Computed values

When the reaction OH* + PhSH → SPh* + H2O (PhSH = benzenethiol) on amorphous HfO₂ surface with an OH density of 6.7 nm⁻² (1.19 nm² cell, gas at 10 Pa) is calculated with transition-state theory on ωB97M-V//r2SCAN+rVV10 (remark: r2SCAN+rVV10 missed its lab check on sticking probabilities; an approximate top, which may be no true saddle; one patch of a glass that a learned potential made; the product can fall back, so it assumes a further step that takes 1 s; with estimated vibrations), the lg(r_net / s⁻¹) per site, competing pathways excluded, T = 150 °C is -3.8, the lg(r_net / s⁻¹) per site, competing pathways excluded, T = 250 °C is -5.1, the lg(r_net / s⁻¹) per site, competing pathways excluded, T = 350 °C is -4.0 and the lg(r_net / s⁻¹) per site, competing pathways excluded, T = 450 °C is -3.0.